First-principles data

H2GaCl5 (No. 1)
functional: rVV10
remark: without LO-TO splitting
highest phonon wavenumber at q = 0 (without LO–TO splitting): 2627 cm-1

InAgSSe (No. 166), in the YAgSSe lattice
functional: DFT-r2SCAN
minimum optical phonon frequency ω_min at the Γ point (imaginary modes negative): -49.06 cm-1

HfTi2Si6 (No. 21)
functional: HSEsol
computed energy band gap: 0.00 eV

rhombohedral KNbO3 (R3m), +2.4% biaxial strain in the (11-20) plane
functional: AM05
E_strain: 10.59 meV per atom
avg. in-plane stress (+ = tension): 5.144 GPa

BaCa2Si6 (No. 148)
functional: LAK
DOS near EF (about ±0.4 eV): 0.135 states/eV per atom

Cd3Mg2SSe4 (No. 160)
functional: DFT-r2SCAN
remark: without LO-TO splitting
highest phonon wavenumber at q = 0 (without LO–TO splitting): 314 cm-1

LuSc2Sn3O6 (C2/m)
functional: DFT-r2SCAN
volume: 15.4 A^3/atom

Ti4N (No. 65)
functional: WC
DOS near EF (about ±0.2 eV): 0.721 states/eV per atom